Computed values

When CsO3 [P21/c] is calculated with DFT-r2SCAN, the minimum O–O interatomic distance is 1.34 Å and the NN Cs–O separation is 3.13 Å. When HfZrMoNi [F-43m] is calculated with DFT-r2SCAN, the NN Hf–Mo separation is 2.81 Å and the NN Zr–Ni separation is 2.81 Å. When Ho3Co2Zn4 [C2/m] is calculated with DFT-r2SCAN, the NN Co–Zn separation is 2.45 Å, the minimum Zn–Zn interatomic distance is 2.48 Å and the NN Ho–Co separation is 2.93 Å. When Ba12AgAu6 [Im-3] is calculated with DFT-r2SCAN, the minimum Au–Au interatomic distance is 2.96 Å, the NN Ba–Au separation is 3.20 Å and the NN Ba–Ag separation is 4.20 Å.